EV93 run on Au2SrGeS2Se2 in P1 (remark: doubtful: the cells may differ in a second way, such as a distortion that only some of them made, so their differences needn't come from the stated change) finished: computed VBM–CBM gap = 1.92 eV
B3PW91 run on Cu2LiNa2FrP2 in C2/m finished: computed VBM–CBM gap = 1.81 eV
r2SCAN+rVV10 run on HfSn2H8 in C2/m finished: computed VBM–CBM gap = 0.00 eV
HSE06+D3 run on C2H8N2 in P2_1/c, at 4 GPa finished: computed VBM–CBM gap = 6.24 eV
HSE06 hybrid DFT run on chalcopyrite magnesium germanium diphosphide, at 1.5 GPa finished: computed VBM–CBM gap = 2.07 eV [measured: MgGeP2 (sphalerite, F-43m) at ambient pressure: band gap 2.0 eV]
DD-r2SCANH run on TiAlLaO5 in C2/c finished: computed VBM–CBM gap = 6.05 eV
PBEsol+DMFT run on Mo2In2C in P63/mmc finished: computed VBM–CBM gap = 0.00 eV
DD-r2SCANH run on orthorhombic barium metasilicate, at 6 GPa finished: computed VBM–CBM gap = 8.53 eV